Computed values

Compound & System & Method & Remark & Result \\
\hline
In(acac)3 adsorbed on bare β-Ga2O3(010) & non-dissociative adsorption, θ = 0.49 nm⁻² & r²SCAN+rVV10 & partly dissociated, with a bond stretched by over 18%; the surface is metastable, as it has a lower form & minimum In-O distance between adsorbate In and surface O 2.13 Å; minimum O-Ga distance between adsorbate O and surface Ga 1.90 Å; minimum C-Ga distance between adsorbate C and surface Ga 2.04 Å; minimum C-O distance between adsorbate C and surface O 1.46 Å; largest adsorption-induced change in In-O bond length 1.428 Å; largest adsorption-induced change in C-O bond length 0.166 Å \\
InMe3 adsorbed on 4H-SiC(0001), with one OH on each top Si atom & non-dissociative adsorption, θ = 1.02 nm⁻² & r²SCAN+rVV10 & an idealized termination & minimum In-O distance between adsorbate In and surface O 2.61 Å; largest adsorption-induced change in In-C bond length 0.019 Å \\